First-principles data

* YAgS2(110) surface (C2/m), 11.5 Å film: WC calculated bandgap energy 2.19 eV
* Na2GeO3 (Cm), neutral O interstitial, 36-atom cell: GW (G0W0@PBEsol) calculated widest band gap in the vicinity of the Fermi level 4.841 eV, calculated electronic gap between occupied and empty levels 4.841 eV
* MgTl2Cl4 (C2/m), (001) surface, 15.1 Å film: HSE06 hybrid DFT average nearest-neighbor distance 2.659 Å, slab thickness d between the centres of the outermost atoms 12.41 Å, shortest interatomic distance 2.446 Å
* Sc2WBiO8 (Cmmm), S substituting for O (next to 2 Sc and 1 W), 1 in 16: HSE06 hybrid DFT N(E) within ~0.4 eV of EF 0.192 states/eV per atom
* Ir3Ni(11-20) surface (P-6m2), 8.1 Å film: HSE06 hybrid DFT N(E) within ~0.2 eV of EF 0.734 states/eV per atom
* Mg3Y4Ir (P4/mmm), neutral Y vacancy (14-fold site), 32-atom cell: r²SCAN+SOC N(E) within ~0.4 eV of EF 0.777 states/eV per atom
* NaO2 (Pa-3): DFT (PBEsol) calculated bandgap energy 0.00 eV
* PdTl2Br2Cl4(100) surface (I4/mmm), 6.9 Å film: DFT (PBEsol) ionization potential 6.87 eV
* Ba2Rh (P42/mnm), neutral Ba interstitial, 24-atom cell: r2SCAN meta-GGA N(E) within ~0.4 eV of EF 0.714 states/eV per atom
* T′-La2CuO4 (I4/mmm): MS-B86bl N(E) within ~0.4 eV of EF 0.125 states/eV per atom
* Ag4Cu(110) surface (P4/mmm), 8.1 Å film: DFT (PBEsol) surface energy σ 1.19 J m⁻²
* Ir4Zn5, (110)-oriented film, about 11 Å thick ({100} on the underlying cubic axes), with Ga for the outermost Zn: HSE06 hybrid DFT N(E) within ~0.2 eV of EF 0.436 states/eV per atom
* Au4ZnGe(010) surface (Fddd), 8.9 Å film: vdW-DF2 N(E) within ~0.2 eV of EF 0.383 states/eV per atom
* PtPd3Au2 (P4/mmm): DFT (PBEsol) N(E) within ~0.2 eV of EF 1.263 states/eV per atom, GH 46.98 GPa, E_Hill 131.0 GPa, C11 290.6 GPa, C12 142.6 GPa, C13 189.6 GPa
* LaY14Zr (P4/mmm), neutral missing Y atom (site 5 of 5), 32-atom cell, from the pure elements: r2SCAN meta-GGA formation enthalpy 1.78 eV
* Nb3B4 (C2/m), vanadium on the Nb site (7-fold site), 1 in 15: DFT (PBEsol) substitutional energy 0.19 eV